First-principles data

Calculations on the reaction Si-O + HBr → Si-Br + H-O of one molecule with one Si-O bond in amorphous SiO2 (at one 1.62 Å bond picked for a low product, with the attacked Si bonded to 4 O, and the leaving O to 2 Si at an angle of 143° to the bond) with r²SCAN on r²SCAN+rVV10 geometries (remark: barely checked against measurements; a learned potential made the glass; probably about 0.2 eV too low, to judge by coupled cluster on molecules) yield a ΔE‡ (relative to the separated gas molecule and glass) of 1.42 eV and an activation energy relative to the molecule's lowest-energy state next to the bond of 1.43 eV.
With rev-vdW-DF2//r²SCAN+rVV10, we obtain for the reaction N-H* + Hf(NMe2)4 → N-Hf(NMe2)3* + HNMe2 (Hf(NMe2)4 = tetrakis(dimethylamido)hafnium) at a full inhibitor layer of hexafluoroacetylacetone (enol) (bound by Hhfac + NH2* → C5HO2F6* + NH3; 1.7 per nm²), less one molecule per cell, on amorphous Si3N4, surface groups: 4.3 NH2/nm² + 4.3 NH/nm² (1.16 nm² cell) (remark: not checked against measurements; its edge-sharing tetrahedra may be unusually reactive; one patch of a glass that a learned potential made; the slab has a lower form) an E_TS relative to the separated reactants of -0.29 eV, a barrier height measured from the adsorbed state of 0.62 eV, a ΔE_TS = E_TS(with inhibitor) − E_TS(without inhibitor), best site on each surface of 0.35 eV, an E(adsorbed products) − E(separated reactants) of -1.04 eV and a reaction energy between isolated reactants and isolated products of -0.60 eV.
With optB88-vdW//r²SCAN+rVV10, we obtain for the reaction HfCl4 → HfCl3* + Cl* at a full inhibitor layer of trimethoxy(phenyl)silane (bound by SiPh(OMe)3 → SiC9H13O3* + ½ H2; 1.3 per nm²) on bare W(110) (1.48 nm² cell) (remark: not checked against measurements) an E_TS relative to the separated reactants of -1.06 eV, a barrier height measured from the adsorbed state of 0.38 eV, a ΔE_TS = E_TS(with inhibitor) − E_TS(without inhibitor), best site on each surface of 1.38 eV and an E(adsorbed products) − E(separated reactants) of -2.26 eV.
With rev-vdW-DF2//r²SCAN+rVV10, we obtain for the reaction O-H* + MoCp2H2 → O-MoH2(C5H5)* + CpH (MoCp2H2 = bis(cyclopentadienyl)dihydridomolybdenum) at a full inhibitor layer of (dimethylamino)trimethylsilane (bound by SiMe3(NMe2) + H* → SiC3H9* + C2H7N; 2.7 per nm²), less one molecule per cell, on a-Al2O3 (7.2 OH/nm²) (1.11 nm² cell) (remark: not checked against measurements; one patch of a glass that a learned potential made; the slab has a lower form) an E_TS relative to the separated reactants of 1.48 eV, a barrier height measured from the adsorbed state of 2.25 eV, a ΔE_TS = E_TS(with inhibitor) − E_TS(without inhibitor), best site on each surface of 0.83 eV, an E(adsorbed products) − E(separated reactants) of 0.64 eV and a reaction energy between isolated reactants and isolated products of 0.70 eV.
Calculations on the reaction Hf-O + H2O → Hf-OH + H-O of one molecule with one Hf-O bond in amorphous HfO2 (lowest found in a search over such bonds) with r²SCAN+rVV10 (remark: barely checked against measurements; a learned potential made the glass; probably about 0.2 eV too low, to judge by coupled cluster on molecules; the search is unsure in glasses with a metal; the molecule may have easier ways to react; the attacked bond doesn't fully break) yield a ΔE‡ (relative to the separated gas molecule and glass) of -1.12 eV.
With optB88-vdW//r²SCAN+rVV10, we obtain for the reaction Hf(MeCp)2Me(OMe) → Hf(MeCp)2(OMe)* + Me* (Hf(MeCp)2Me(OMe) = methoxo(methyl)bis(methylcyclopentadienyl)hafnium) at a full inhibitor layer of butylphosphonic acid (bound by BuPO3H2 → PC4H10O3* + ½ H2; 5.4 per nm²) on bare Cu(111) (1.48 nm² cell) (remark: not checked against measurements; a surface atom is drawn up, over an unknown barrier; from a constrained structure, not a true saddle; the inhibitors move aside, over an unknown barrier; the top may be a constrained point on the way into the layer) an E_TS relative to the separated reactants of 2.21 eV and a ΔE_TS = E_TS(with inhibitor) − E_TS(without inhibitor), best site on each surface of 2.61 eV.
Calculations on the reaction Mo(cht)(CO)3 → C10H7MoO3* + H* (by C-H scission; Mo(cht)(CO)3 = tricarbonyl(cycloheptatriene)molybdenum) on clean ruthenium (0001) surface (1.01 nm² cell) with rev-vdW-DF2//r²SCAN+rVV10 (remark: r2SCAN+rVV10 missed its lab check on barriers) yield an E_TS relative to the separated reactants of -3.51 eV.
With r²SCAN on r²SCAN+rVV10 geometries, we obtain for the reaction Si-O + HBr → Si-Br + H-O of one molecule with one Si-O bond in methyl-terminated OSG (SiCOH) with Me/Si ≈ 0.67 (Si27C18O45H54 cell) (lowest found in a search over such bonds) (remark: barely checked against measurements; the glass is a bond-switching model; probably about 0.2 eV too low, to judge by coupled cluster on molecules) a ΔE‡ (relative to the separated gas molecule and glass) of 1.01 eV.